Simulation summary

DFT (r2SCAN) gives LaIr (Pnma) an absorption cross section per particle volume (C_abs/V) for a small sphere immersed in water, 400 to 700 nm of 10 μm²/μm³ and an absorption cross section per particle volume (C_abs/V) for a small sphere immersed in water, 700 to 1350 nm of 2.8 μm²/μm³.
r2SCAN+U gives Ca2FeMoO6 (No. 12) a ΔE_hull of 42 meV/atom and a density ρ of 4.63 g/cc.
DFT (r2SCAN) gives BaF3 (No. 59) a 44 component of the elastic stiffness tensor in Voigt notation of 13.3 GPa, a 55 component of the elastic stiffness tensor in Voigt notation of 30.9 GPa and a 66 component of the elastic stiffness tensor in Voigt notation of 13.5 GPa.
DFT (r2SCAN) predicts that YCuPO (No. 129) has a reflectance at a wavelength of 450 nm of 19 %, a reflectance at a wavelength of 550 nm of 23 %, a reflectance at a wavelength of 633 nm of 20 % and a reflectance at a wavelength of 650 nm of 18 %.
DFT (r2SCAN) gives FeCo2GaN (No. 123) a N quadrupolar coupling constant CQ (absolute value) of 0.068 MHz and a position of the highest-frequency peak in the nitrogen NQR spectrum of 0.051 MHz.
DFT (r2SCAN) predicts that Cs2Rb3AtO6 (C2/m) has an electron effective mass m* of 0.79 m_0.
DFT (r2SCAN) gives NiCu3 (I4/mmm) a NN Cu–Cu separation of 2.50 Å and a nearest-neighbour Ni–Cu distance of 2.50 Å.
DFT (r2SCAN) predicts that Y2Pt4ZnSi3 (No. 115) has a V/N of 17.4 Å^3/atom.
r2SCAN+rVV10 shifted to the HSE06 gap predicts that SeS (No. 70) has an a-axis refractive index at 589 nm of 2.60, a refractive index along the b axis at 589 nm of 2.17 and a refractive index for 589 nm light polarised parallel to the c-axis of 2.25.
DFT (r2SCAN) gives Sr3MgIn12 (No. 123) a compression modulus of 31 GPa.
r2SCAN+rVV10 predicts that Sr2In2Bi2P (No. 12) has a DOS at EF with SOC of 0.26 per eV per atom.
DFT (r2SCAN) gives Ce2CoGa9Ge2 (No. 129) a heat of formation of -0.38 eV per atom.
DFT (r2SCAN) predicts that BaCd2Ge2 (I4/mmm) has a reflectance at a wavelength of 450 nm of 50 %, a reflectance at a wavelength of 550 nm of 51 %, a reflectance at a wavelength of 633 nm of 50 % and a reflectance at a wavelength of 650 nm of 51 %.
DFT (r2SCAN) gives Ti2WCo (No. 123) a Vzz(Ti) of 1.04 ×10²¹ V/m², a ηQ(Ti) of 0.00, a Ti quadrupolar coupling constant CQ (absolute value) of 6.20 MHz, a position of the highest-frequency peak in the titanium NQR spectrum of 1.33 MHz, a Vzz(W) of 16.5 ×10²¹ V/m² and a ηQ(W) of 0.00.
DFT (r2SCAN) gives W3Ir5 (No. 65) a nearest-neighbour W–Ir distance of 2.73 Å and a NN Ir–Ir separation of 2.75 Å.
DFT (r2SCAN) gives Zn2Ga5 (No. 15) a V/N of 17.1 Å^3/atom.